Within optB88-vdW//rev-vdW-DF2, Ni/Si-terminated NiSi(111) with adsorbed SiClF (remark: the same calculation in rev-vdW-DF2 missed its lab check; some starts fell apart, so it may be short-lived) is found to have an energy of formation from HF(g), SiH4(g), HCl(g) and H2(g) of -2.95 eV.
Within r2SCAN+rVV10, a (10-10) slab in vacuum with 6 cation layers cleaved from bulk wurtzite AlN (space group P6_3mc) (3×2 surface cell, no adsorbates) (remark: not checked against measurements) is found to have an average bond distance in metal layer 1 counting inward from the surface (mean of top and bottom) of 1.840 Å, an average bond distance in metal layer 2 counting inward from the surface (mean of top and bottom) of 1.888 Å and an average bond distance in metal layer 3 counting inward from the surface (mean of top and bottom) of 1.887 Å.
Within r2SCAN+rVV10, a freestanding Hf0.5Zr0.5O2 membrane with (001) faces and 6 cation layers, derived from the tetragonal P42/nmc polymorph (indices in the a, b, c = 3.6, 3.6, 5.2 Å setting, Hf/Zr alternating plane by plane, after adsorption of 1 HCl per side per 26 Å² cell) (remark: not checked against measurements; the film left that phase as it relaxed, and what it became depends on the search) is found to have a d_1,2 (cation layers numbered from the surface, mean of both surfaces) of 2.624 Å, a d_2,3 (cation layers numbered from the surface, mean of both surfaces) of 2.655 Å and a d_3,4 (cation layers numbered from the surface, mean of both surfaces) of 2.640 Å.
An O atom (bonded to 1 In, 1 Ga and 1 Zn at 1.81 to 2.22 Å) in amorphous In-Ga-Zn oxide (In:Ga:Zn = 1:1:2) (defect-free, quenched sample 1) was studied in DFT-r2SCAN (remark: such values missed their lab check; a learned potential made the glass), where its ¹⁷O quadrupolar coupling constant C_Q equals 4.48 MHz and its η (EFG) equals 0.80.